Simulation summary

DFT (PBE) predicts that ZrHf3CN3 in R3m has a lattice constant a of 3.244 Å, a lattice constant c of 31.80 Å, a density of 11.70 g/cm³, a mean distance to the nearest neighbour of 2.281 Å and a shortest distance between two atoms of 2.252 Å.
DFT (PBEsol) predicts that a neutral F vacancy defect (v_F) in rutile nickel fluoride in P42/mnm (24-atom cell) has a mean outward shift of the defect site's first shell of neighbours of -0.027 Å and a largest shift of a host atom of 0.065 Å.
PET-OMAD-S (machine-learned potential) gives the (11-20) surface of TaNbC2 in R-3m (6.3 Å film) a surface energy of 3.36 J/m2.
DFT (PBE) predicts that BaSrTi2O6 (BST50) in R3m has a formation energy of -3.12 eV/atom.